First-principles data

| Formula | Symmetry | Theory | Remark | Result |
|---|---|---|---|---|
| Fe2O18Se6Sr3 | R-3c, No. 167 | r²SCAN+U | - | largest atomic moment 4.05 μB; magnetisation 0.00 T; lead of parallel spins over the best other order -5 meV per magnetic atom |
| CeGeTi | I4/mmm, No. 139 | DFT-r2SCAN | - | largest atomic moment 1.16 μB; magnetisation 0.51 T; size of the spin polarisation at Fermi level 66 %; lead of parallel spins over the best other order 44 meV per magnetic atom |
| As7FeS8Si8 | P1, No. 1 | r²SCAN+rVV10 | the magnetic order is undecided | largest atomic moment 2.79 μB; magnetisation 0.07 T; lead of parallel spins over the best other order -8 meV per magnetic atom |
| BaCuF4 | I4/mcm, No. 140 | DFT-r2SCAN | - | largest atomic moment 0.76 μB; magnetisation 0.00 T; lead of parallel spins over the best other order -1 meV per magnetic atom |
| B2Ti3 | P4/mbm, No. 127 | DFT-r2SCAN | - | largest atomic moment 0.87 μB; magnetisation 0.00 T; size of the spin polarisation at Fermi level 0.00 %; lead of parallel spins over the best other order -9 meV per magnetic atom |
| Ga11MnSe30 | P1, No. 1 | r²SCAN+rVV10 | the magnetic order is undecided | largest atomic moment 3.80 μB; magnetisation 0.04 T; lead of parallel spins over the best other order 0.0 meV per magnetic atom |
| Cs24O24Pr7Ti | Cm, No. 8 | r²SCAN0 | 4f moments left out; the magnetic order is undecided | largest atomic moment 0.03 μB; magnetisation 0.01 T |
| CrInO4 | Cmmm, No. 65 | r²SCAN+U | - | largest atomic moment 1.12 μB; magnetisation 0.18 T; lead of parallel spins over the best other order 7 meV per magnetic atom |
| Ho6RhSb2 | P-62m, No. 189 | r²SCAN+rVV10 | 4f moments left out | largest atomic moment 0.27 μB; magnetisation 0.16 T; size of the spin polarisation at Fermi level 0.00 %; lead of parallel spins over the best other order 23 meV per magnetic atom |
| γ-copper(II) molybdate | - | DFT-HSE06 | the magnetic order is undecided | largest atomic moment 0.76 μB; magnetisation 0.00 T; lead of parallel spins over the best other order -13 meV per magnetic atom |
| Fe13Tc3 | Amm2, No. 38 | DFT-r2SCAN | - | largest atomic moment 2.76 μB; magnetisation 1.96 T; size of the spin polarisation at Fermi level 20 %; lead of parallel spins over the best other order 62 meV per magnetic atom |
| V6O13 | C2/m | DFT-HSE06 | the magnetic order is undecided | largest atomic moment 0.82 μB; magnetisation 0.22 T; lead of parallel spins over the best other order 0.0 meV per magnetic atom |